Formula  Symmetry  Case  Theory  Surface energy [J/m²]
CaAuP(11-20)  P63/mmc  8.5 Å thick layer  PET-MAD-S 1.6 (machine-learned potential)  0.93